DFT results

compound  symmetry  system  theory  remark  result
La4AsTe7  P-4m2  neutral Te vacancy (site 3 of 5), 24-atom cell  PBEsol  doubtful  N(E) within ~0.4 eV of E<sub>F</sub> 0.179 states/eV per atom
orthorhombic Mo3 W1 Zr6  #38  -  r2SCAN  -  E<sub>form</sub> 0.1 eV per atom
cubic Al2 Cu1 Pd1  #225  Co at the Pd position (CoPd), 1 in every 8 substituted  HSE06  -  energy of substitution 1.6 eV
Ti4C2AsP  P-6m2  -  r2SCAN  -  N(E) within ~0.2 eV of E<sub>F</sub> 0.616 states/eV per atom